- orthorhombic Ti2MoWSi8 (C222, orthorhombic): PET-OMAD-S (machine-learned potential) G_VRH 119.0 GPa, E_VRH 289.0 GPa, highest zone-center phonon frequency of the computed cell 441.9 cm^-1, ΔH_mix relative to TiWSi4 (F222) and TiMoSi4 (F222) -0.537 meV/atom, ν (Hill average) 0.214, longitudinal wave velocity of the polycrystalline aggregate 7.295 km/s
- rhombohedral CoNiSi4 (11-20) surface (R-3m, rhombohedral), film thickness 5.6 Å: DFT-LDA (remark: doubtful) electronic DOS in a window of about ±0.2 eV centered on the Fermi energy 0.560 states/eV per atom
- trigonal ordered W0.5Mo0.5Al5 (P312, trigonal), neutral Al vacancy (site 5 of 5), 36-atom supercell: DFT-LDA electronic DOS in a window of about ±0.4 eV centered on the Fermi energy 0.283 states/eV per atom
- SnSi4C3Ge2 (P3m1): GFN1-xTB (tight binding) electronic DOS in a window of about ±0.4 eV centered on the Fermi energy 0.139 states/eV per atom
- B1 HfN (001) surface, film thickness 11.3 Å: SevenNet-l3i5 (machine-learned potential) surface energy per unit area 1.46 J m-2
- orthorhombic Ba5SrGaBiO2 (Pmm2, orthorhombic): r²SCAN+rVV10 (remark: doubtful: the cell and its end members may not have kept one structure) ΔH_mix relative to Ba6GaBiO2 (P4/mmm) and Sr6GaBiO2 (P4/mmm) 9.202 meV/atom
- monoclinic Sn2CdSeTe2 (010) surface (P2_1/m, monoclinic), film thickness 6.6 Å: DFT (PBE) electron affinity χ 4.35 eV
- rhombohedral Sn3S2Se4 (R3, rhombohedral), ultrathin sheet, layer number N = 1: PBE+D3 (remark: doubtful) electron affinity χ 5.25 eV
- tetragonal LiBO2, B-site Si, site fraction 1/8: DFT (PBEsol) ΔE_sub 4.24 eV
- monoclinic LiYO2 (010) surface, film thickness 12.2 Å: DFT (PBE) valence band maximum below the vacuum level 4.58 eV
- orthorhombic PbSnS2 (Amm2, orthorhombic), ultrathin sheet, 3-layer stack: DFT-LDA (remark: doubtful) valence band maximum below the vacuum level 3.34 eV
- wolframite-type ScTaO4 (001) surface, film thickness 10.3 Å: DFT (PBE) surface energy per unit area 1.25 J m-2
- tetragonal TiVO4 (I-4m2, tetragonal): DFT (PBEsol) net spin moment 0.16 Bohr magnetons per atom
- B2 NiMn: r2SCAN meta-GGA electronic DOS in a window of about ±0.4 eV centered on the Fermi energy 0.426 states/eV per atom, spin polarisation near the Fermi level -31.85 %, maximum atom-resolved spin moment 3.807 μ_B
- monoclinic BiSbTe3 (Cm, monoclinic), ultrathin sheet, layer number N = 1: PET-MAD-S 1.6+D3(BJ) (machine-learned potential) formation energy from the elements -0.15 eV per atom
- trigonal InGaPSb (11-20) surface (P3m1, trigonal), film thickness 4.2 Å: DFT (PBEsol) electron affinity χ 3.75 eV
- NiSi, (001) slab, about 8 Å thick, with germanium in place of the outermost silicon: rev-vdW-DF2 electronic DOS in a window of about ±0.2 eV centered on the Fermi energy 0.386 states/eV per atom
- α-NaFeO2-type KBiS2 (11-20) surface, film thickness 4.2 Å: r2SCAN meta-GGA valence band maximum below the vacuum level 4.65 eV
- hexagonal TaP (11-20) surface (P-6m2, hexagonal), film thickness 6.6 Å: DFT (PBE) (remark: doubtful) workfunction 4.43 eV
- SnPtSe4, neutral Sn vacancy in a sheet, supercell of 36 atoms at an in-plane biaxial strain of -2%, chemical potentials of the pure elements: DFT (PBEsol) formation enthalpy 4.13 eV
- tetragonal LuNi2B2C (100) surface (I4/mmm, tetragonal), film thickness 6.9 Å: DFT (PBE) surface energy per unit area 2.24 J m-2
- tetragonal Ag2AlGaTe4 (I-4, tetragonal): PET-OMAD-S (machine-learned potential) formation energy from the elements -0.25 eV per atom
- trigonal HfNbN2 (P3m1, trigonal): DFT (PBEsol) cell length a 3.024 Å, c-axis length 5.493 Å
- trigonal NiCuAl3 (P3m1, trigonal): PET-OMat-S (machine-learned potential) mean atomic volume 14.2 A^3/atom
- orthorhombic TiSi (Cmmm, orthorhombic), Si-site As, doped at 1 in 16, biaxially strained by +0.8% in the (010) plane: DFT (PBEsol) ΔE_sub 0.15 eV
- Cd5SeTe4 (R3m): DFT (PBEsol) directionally averaged hole effective mass (harmonic mean) 0.127 m0, G_VRH 14.66 GPa, E_VRH 39.56 GPa, elastic stiffness constant C11 67.40 GPa, elastic stiffness constant C12 33.74 GPa
- trigonal Mg2AsCl (P3m1, trigonal), Cl-site Te, biaxially strained by -1.2% in the ordered crystal's own (0001) plane, 1 out of 9: DFT (PBEsol) theoretical widest gap in the density of states around E_F 1.127 eV, theoretical energy gap between occupied and unoccupied states 0.000 eV
- monoclinic ordered Ge1.5Si1.5N4 (C2, monoclinic), Ge-site Al (site 1 of 2), site fraction 1/6: DFT (PBEsol) cell length a 9.354 Å, cell parameter along the b axis 6.639 Å, c-axis length 6.574 Å, average distance from the dopant site to its 4 nearest neighbors 1.867 Å, change in average atomic volume 0.196 %
- SnSiC2 (P63mc), (11-20) surface, 6.7 Å film: RPBE (remark: doubtful: it includes the strain energy of another functional's geometry) surface energy per unit area 1.62 J m-2
- tetragonal SiHfO4 (100) surface (P4/nbm, tetragonal), film thickness 7.5 Å: revPBE (remark: doubtful: it includes the strain energy of another functional's geometry) surface energy per unit area 0.51 J m-2
- rhombohedral NiFe (11-20) surface (R-3m, rhombohedral), film thickness 4.9 Å: DFT (PBE) net spin moment 1.75 Bohr magnetons per atom
- AlN (F-43m), (110) surface, 18.6 Å film: HSE06@PBE electron affinity χ 2.53 eV; vs experiment: AlN (P63mc): electron affinity 1.9 eV